- RhCo3 in P-6m2, on the lattice of FeCo3: rVV10 magnetic moment 1.35 Bohr magnetons per atom
- Hf5TiC2N4 in C2/m, #12, +1% biaxial strain in the (001) plane: PET-MAD-S 1.6 (machine-learned potential) V/N 11.8 Å^3/atom